Simulation summary

| Crystal | Symmetry | Case | Theory | Remark | Result |
|---|---|---|---|---|---|
| Ti2SiGe | Pmmm | Zn substitutional on Si (ZnSi), 1 in 8 | r2SCAN | doubtful | substitution energy E_sub 0.4 eV |
| ZrTiSe4 | P2/m | sheet, 2 layers | LDA | - | work function 5.6 eV |